Simulation summary

r2SCAN+rVV10 predicts that BaPb2Br6 (P-31m, trigonal) has a nearest neighbours (Pb–Br) of 3.02 Å and a nearest neighbours (Ba–Br) of 3.21 Å.
r2SCAN+U shifted to the HSE06 gap gives Sc3MoO6 (R-3) a refractive index at 589 nm (across c) of 2.20 and a refractive index at 589 nm (along c) of 2.22.